Computed values

Calculations on the etch step (*Si)Si(OH)3 + H2O2(g) → *Si(OH) + Si(OH)4(g) (H2O2 breaking the last Si-Si back bond; once the site has reacted with 2 H2O) on H/Si(111) at a coverage of one H on every top-layer Si atom (1.15 nm² slab model) with r2SCAN+rVV10 (remark: may include the relief of strain in an etched pit) yield a change in the cell's outward dipole (after the step, with any gaseous product gone, from the surface before the step) of -0.15 e Å.